Calculated properties

Calculations on InAl [R-3m] with DFT (LDA) (remark: doubtful: it relaxed to a cell whose proportions differ from the given one's by over 8%) yield a density of electronic states g(E) within roughly 0.2 eV on either side of the Fermi level of 0.377 states/eV per atom and a ⟨v$_{F}$⟩ of 14.68 10⁵ m/s.